Computed values

1. In3AgAs2Te2 (P-4m2, tetragonal), start: HSE06: GW (G0W0 from HSE06) calculated band gap 0.65 eV
2. Al3LuC3 (P63/mmc, hexagonal), wavelength: 670, thickness: 2500, diameter: 30, bias: 5, gap: HSE06, bands: semilocal, permittivity: 25: HSE06, with r²SCAN's spin-orbit correction (remark: with an input set by hand) calculated band gap in the photodiode 0.69 eV